At the DFT (r2SCAN) level, the (100) ordered Ge0.5Si0.5O2 surface (C2/m) (4.4 Å thick layer) shows a surface energy of 1.99 J/m2.